First-principles data

wet-etch step in which aqueous F⁻ breaks the Si-Br bond of Si(SiH3)3-Br (a model cluster for silicon previously etched with a halogen), 1 explicit waters beyond the reactants, c(etchant) = 1 mol/L, associative by B3LYP-D4/C-PCM (remark: this method missed its lab check; rough, as its top isn't a saddle; with so few waters the barrier may be far off) → free-energy increase ΔG at 25 °C between the two states identified by ωB97M-V as setting the barrier 32.9 kJ mol⁻¹
InAlP2 (P-4m2) with C on 12.5% of the In sites (1.4×10²¹ cm⁻³), ordered alloy, periodic array of neutral dopants, at the undoped r2SCAN lattice, site symmetry m, no spin-orbit coupling by TASK on r2SCAN geometries (remark: not checked against measurements; another form is close in energy, and other methods may prefer it) → undoped-host energy of the Γ–Z conduction valley 0.21 of the way from Γ toward Z, measured from the CBM 0.113 eV, R electron valley energy relative to the conduction band bottom in the undoped host 0.117 eV